ordered CdBr1.25Cl0.75 (Pm, #6) / HSE06+D3(BJ) / me*: 0.30 mₑ
Co5 Cu6 Pt1 (P-62m, #189) / MACE-MPA-0 (machine-learned potential) / Hill-averaged shear modulus GH: 70.84 GPa / Hill-averaged Young's modulus: 187.4 GPa / max. Γ phonon freq. (computed cell): 242.9 1/cm / CoCu–PtCu mixing energy (P63/mmc endmembers as reference): -0.841 meV atom⁻¹ / VRH Poisson's ratio: 0.323 / vL (polycrystal): 5.178 km s⁻¹
Ta1 Ti2 (Cmcm, #63) / OFR2 / E_f: 0.09 eV/atom
Cl6 Cs1 In1 K2 (R3, #146), +2% biaxial strain in the (0001) plane / DFT (LDA) / volume per atom: 31.2 Å³ per atom
ScZn2 (P6/mmm) / DFT-PBEsol / volume per atom: 16.7 Å³ per atom
Li1 Mg2 Ni1 (P4/mmm, #123), on the lattice of Mg2PdNi / DFT (LDA) / electronic density of states near the Fermi level (within about 0.2 eV): 0.435 states/eV per atom / largest single-site spin moment (m_max): 0.000 μB
hcp elemental iron, +0.75% shear strain between [0001] and [1-100] / vdW-DF2 (remark: without LO-TO splitting) / maximum zone-center phonon frequency (no LO-TO splitting): 298 1/cm
PtSn2S5Se (P3m1) / HSE06+D3(BJ) / calculated bandgap: 1.02 eV